Simulation summary

Crystal; Symmetry; Functional; Density ρ [g cm⁻³]; ΔE vs. competing phases [meV/atom]; measured
NaAsS2; C2/c; r2SCAN; 2.98; 19; NaAsS2 (monoclinic, P21/c): density = 2.86 g/cm³ (directly measured density)